r2SCAN+rVV10 run on Y4GaGeTe2 [P2/m] finished: DOS at E_F = 0.51 per eV per atom
r2SCAN+rVV10 run on Y6SnAs2Te3 [C2/m] finished: DOS at E_F = 0.34 per eV per atom
r2SCAN run on BaNiRhGe2 [I-4m2] finished: DOS at E_F = 0.62 per eV per atom
r2SCAN run on Ni2Si [Pmmn] finished: DOS at E_F = 0.36 per eV per atom
r2SCAN+rVV10 run on LaBi2Cu2O4Se2 [I4/mmm] finished: DOS at E_F = 0.21 per eV per atom
r2SCAN run on FeAl3 [Cmcm] finished: DOS at E_F = 0.23 per eV per atom
r2SCAN run on PdTe2 [Pa-3] finished: DOS at E_F = 0.42 per eV per atom
r2SCAN run on ZrNbNiP [P2_1/m] finished: DOS at E_F = 0.78 per eV per atom